Calculated properties

At the PBE level, Pb2SnTiO6 (P4/mmm) (at 12 GPa) shows a volume of 12.6 Å³/atom.
At the GW (G0W0 from PBE) level, KNaCl₂ (P-3m1, no. 164) (+1.5% biaxial strain in the (0001) plane) shows a calculated smallest direct gap of 7.779 eV.